Calculated properties

Calculations on F-43m AlP(110) on Fm-3m CeO2(110) with r2SCAN+rVV10 with HSE06 band edges yield a valence offset (film less substrate) of 2.20 eV and a conduction offset (film less substrate) of 0.984 eV.
Calculations on the Al(100)/Sr2TiO4(001) interface with r2SCAN+rVV10 (remark: this method failed a lab check: work of separation) yield a work of separation of 1.35 J/m².
With HSE06 + spin-orbit coupling, we obtain for the Ga0.3125In0.6875As/Al0.5625Ga0.4375As0.625Sb0.375 interface on In0.25Ga0.75As(001) an electron barrier from the first layer into the second of 1.01 eV, a hole barrier from the first layer into the second of -0.0456 eV, a calculated first layer's gap of 0.505 eV and a calculated second layer's gap of 1.47 eV.
Calculations on In0.1875Ga0.8125Sb/In0.1875Al0.8125As0.5Sb0.5 on GaSb(001) with HSE06 + spin-orbit coupling yield an electron barrier from the first layer into the second of 0.321 eV, a hole barrier from the first layer into the second of 0.653 eV, a calculated first layer's gap of 0.425 eV and a calculated second layer's gap of 1.40 eV.
With r2SCAN+rVV10 with HSE06 band edges, we obtain for the interface between Mo(110) and SnO2(110) an electron barrier of -0.359 eV.
With r2SCAN+rVV10, we obtain for GeSi4C5 (Cmc21) a net magnetic moment of 0.00 μB per atom.
With r2SCAN+rVV10 with HSE06 band edges, we obtain for monolayer PbFI stacked on monolayer MoSi2N4 (remark: this method failed a lab check: barrier for holes) a hole barrier from the lower sheet into the upper of 0.956 eV.
Calculations on C2/m TaTe2(20-1) on Fm-3m LiBr(100) with r2SCAN+rVV10 yield a shortest distance across of 3.70 Å and an interface dipole of 0.0836 eV.
Calculations on P63/mmc InSe(0001) on C2/c SrAl4O7(110), fit 2 with r2SCAN+rVV10 with HSE06 band edges yield a valence offset (film less substrate) of 0.876 eV and a conduction offset (film less substrate) of -3.59 eV.
With r2SCAN+rVV10 with HSE06 band edges, we obtain for TbHg(100)/LiCl(100) (remark: this method failed a lab check: a barrier's change between two metals on one substrate; 4f levels left out) an electron barrier of 2.28 eV and a hole barrier of 5.61 eV.
Calculations on the Mo2N(001)/ZnF2(100) interface with r2SCAN+rVV10 (remark: this method failed a lab check: work of separation) yield a work of separation of 1.76 J/m².
Calculations on P-6m2 MoC(10-10) on F-43m ZnS(110) with r2SCAN+rVV10 (remark: this method failed a lab check: work of separation) yield a work of separation of 1.02 J/m².
Calculations on monolayer BiTeI stacked on monolayer GaS with r2SCAN+rVV10 yield a binding energy of 11.2 meV/Å², a spacing of 3.61 Å and an interface dipole of 0.0146 eV.
With r2SCAN+rVV10, we obtain for the Hf5Ge3(0001)/ZnSe(111)B interface, lattice match 3 (remark: this method failed a lab check: work of separation) a work of separation of 2.45 J/m².
With r2SCAN, we obtain for Cd2GeN2O (Cc, no. 9) a density of 6.67 g/cm³, an energy above competing phases of 53 meV/atom and a cohesive energy of 3.53 eV/atom.
Calculations on the Al(111)/ZnF2(101) interface with r2SCAN+rVV10 (remark: this method failed a lab check: work of separation) yield a work of separation of 1.03 J/m².
With r2SCAN+rVV10, we obtain for Fm-3m LiBr(100) on Fm-3m PbS(100) a work of separation of 0.275 J/m², a shortest distance across of 3.44 Å and an interface dipole of 0.135 eV.
With r2SCAN+rVV10, we obtain for the Ti5Si4(001)/SrS(100) interface (remark: this method failed a lab check: work of separation) a work of separation of 0.967 J/m².
Calculations on Pt2Si(100)/monoclinic HfO2(111) with r2SCAN+rVV10 with HSE06 band edges (remark: this method failed a lab check: a barrier's change between two metals on one substrate) yield an electron barrier of 2.02 eV and a hole barrier of 3.64 eV.
Calculations on Cr(110) on W2C(101) (ζ-Fe2N structure) with r2SCAN+rVV10 yield a work of separation of 4.30 J/m², a work of adhesion (at most twice the metal's surface energy) of 4.30 J/m², a contact angle of 68.1 degrees and a spacing of 1.38 Å.
With r2SCAN, we obtain for B10Hf4Nb2Zn (R-3m, no. 166) a formation energy of -0.90 eV per atom.
Calculations on Cr3GeTa2 (P63/mmc, no. 194) (partner: sapphire(0001)) with r2SCAN+rVV10 yield a work of adhesion to sapphire(0001) by r2SCAN+rVV10 of 3.85 J/m² and a wetting ratio with sapphire(0001) by r2SCAN+rVV10 of 0.54.
Calculations on Hf2N3Ta4 (P42/mnm, no. 136) with r2SCAN yield a strain at the best match to diamond(001) that keeps its symmetry of 2.8 %, a smallest cell that fits diamond(001) within 2% of 108 Å², a strain at the best simple match to diamond(001) that keeps its symmetry of 2.8 % and a strain at the best simple match to diamond(001) of 2.8 %.
With r2SCAN+rVV10 with HSE06 band edges, we obtain for a trigonal GeO2(01-11)/ScAlN2(110) [wurtzite (10-10)] junction, lattice match 3 a valence offset (film less substrate) of -1.53 eV and a conduction offset (film less substrate) of -0.305 eV.
With r2SCAN+rVV10, we obtain for monolayer HfS2 stacked on monolayer MoTe2 a binding energy of 15.7 meV/Å², a spacing of 3.59 Å and an interface dipole of 0.157 eV.
Calculations on I4/mmm Ba2ZrO4(110) on P3221 SiO2(10-10) with r2SCAN+rVV10 with HSE06 band edges yield a valence offset (film less substrate) of 1.10 eV and a conduction offset (film less substrate) of -2.15 eV.
Calculations on the HfTe2(0001)/BeTe(110) interface with r2SCAN+rVV10 (remark: this method failed a lab check: work of separation) yield a work of separation of 0.195 J/m².
With r2SCAN+rVV10, we obtain for the AlSb(110)/cubic CdS(110) interface a work of separation of 1.44 J/m², a shortest distance across of 2.30 Å and an interface dipole of 0.00945 eV.
Calculations on a tetragonal GeO2(110)/CuGaSe2(101) junction with r2SCAN+rVV10 with HSE06 band edges yield a valence offset (film less substrate) of -3.27 eV and a conduction offset (film less substrate) of -0.887 eV.
Calculations on Fm-3m Cu(100) on Pnma YAlO3(001), fit 4 with r2SCAN+rVV10 yield a shortest distance across of 1.97 Å and an interface dipole of 1.00 eV.
With r2SCAN+rVV10 with HSE06 band edges, we obtain for a HfS2(0001)/HfSe2(0001) junction a valence offset (film less substrate) of -1.09 eV and a conduction offset (film less substrate) of -0.245 eV.
With r2SCAN+rVV10 with HSE06 band edges, we obtain for a RbLaS2(0001)/MnTiO3(0001) junction a valence offset (film less substrate) of -0.108 eV and a conduction offset (film less substrate) of -0.0359 eV.